Calculated properties

Ba1 Mg1 Pd1 Sr1 (R3m) by PET-OMat-S (machine-learned potential) → lowest zone-centre optic mode frequency (negative when imaginary) 58.04 cm⁻¹